Calculated properties

crystal  symmetry  system  functional  remark  result
FeAlF5(010) surface  Immm, orthorhombic  terminated by F over FeAlF3, from the bulk band edges  r2SCAN+U  -  electron affinity 2.87 eV
La3Ni3Zn(001) surface  Cmcm, orthorhombic  terminated by La over Ni  DFT (r2SCAN)  -  work function 2.44 eV
Sr3Ta2O8(001) surface  C2/c, monoclinic  terminated by a half-occupied layer of Sr over O  DFT (r2SCAN)  -  outer atoms move out from slab middle (Sr) -0.04 Å
EuRhGe3  I4mm  (001) surface, ending in Eu over Ge and, on the other side, ending in Rh over 2 Ge  DFT (r2SCAN)  -  mean surface energy 1.30 J/m²; mean tensile surface stress averaged over directions 0.9 N/m
Fe2BP3O12  P63/m  (10-11) surface, ending in O (out of FePO2) over O, FePO (out of FePO2) and O  r2SCAN+U  -  outer atoms move out from slab middle (O) -0.83 Å
wurtzite GaN  P6_3mc, hexagonal  As(N)-C(Ga) associate  hybrid DFT (HSE06)  As_N–C_Ga(+1) can rearrange into a lower defect; As_N–C_Ga can rearrange into a lower defect  metastable transition level above valence band (+2/+1) 0.03 eV; metastable transition level below conduction band (+2/+1) 3.16 eV
ordered Hg0.25Zn0.75Se  Pmn2_1, orthorhombic  Se(Hg), in the growth that favours it most  r2SCAN+rVV10 with HSE06 band edges  further charges may be stable  formation energy with Fermi level at valence band top (charge +2) 1.18 eV; formation energy with Fermi level at valence band top (charge +1) 1.11 eV; formation energy with Fermi level at valence band top (charge 0) 1.41 eV; formation energy with Fermi level at valence band top (charge -1) 2.94 eV; formation energy with Fermi level at valence band top (charge -2) 4.29 eV
Na8GeAs4  Fd-3m, cubic  V(Ge)  r2SCAN with HSE06 band edges  further charges may be stable  zero phonon line (hole capture at charge +1) 0.39 eV; relaxation energy (hole capture at charge +1) 0.21 eV; mean phonon energy (hole capture at charge +1) 20 meV; lower bound on the Huang Rhys factor (hole capture at charge +1) 10.4; classical barrier to nonradiative capture (hole capture at charge +1) 0.04 eV
HfTi2Mn(001) surface  Immm, orthorhombic  terminated by Ti over HfMn  DFT (r2SCAN)  -  tensile surface stress averaged over directions 1.0 N/m
Sr3P14  P2_1/c, monoclinic  Si(P), site 4e at 0.38 0.71 0.73  hybrid DFT (HSE06)  further charges may be stable  transition level above valence band (+1/-1) 0.84 eV; transition level below conduction band (+1/-1) 1.70 eV
Ca5Au2  C2/c  (110) surface, ending in Ca over Au  DFT (r2SCAN)  -  surface energy 0.68 J/m2
Tb5Tl3(110) surface  I4/mcm, tetragonal  terminated by a half-occupied layer of Tb over Tb2Tl2  DFT (r2SCAN)  -  work function 3.31 eV
Sr3Cu3(PO4)4  C2/c  (10-1) surface, ending in SrO over O, P, O, O, Cu, O, PO, O, O, SrCu, O, O, PO, O, Cu, O, O, P, O, SrO, SrO, O, P, O, O, Cu, O and O, from the bulk band edges  DFT (r2SCAN)  -  electron affinity 3.54 eV
C8H8O2  P2_1/c, monoclinic  F(O), site 4e at 0.11 0.05 0.87, in equilibrium with the phases into which the crystal would decompose  r2SCAN+rVV10 with HSE06 band edges  -  formation energy with Fermi level in mid gap 1.55 eV
Al2Se3  Cc  Se on Al's site, site 4a at 0.03 0.25 0.5  hybrid DFT (HSE06)  -  transition level above valence band (+3/+1) 0.29 eV; transition level below conduction band (+3/+1) 2.68 eV; transition level above valence band (+1/0) 0.60 eV; transition level below conduction band (+1/0) 2.37 eV; transition level above valence band (0/-1) 0.78 eV; transition level below conduction band (0/-1) 2.19 eV
Ba2Sn3O8  C2/m  (110) surface, ending in O over O and Ba, from the bulk band edges  hybrid DFT (HSE06)  -  ionization potential 6.15 eV